Calculated properties

Calculations on Zr₄Se₃S [I4mm] with PBEsol (remark: doubtful) yield a mixing energy relative to ZrS and ZrSe in the P4/nmm structure of 16.03 meV per atom.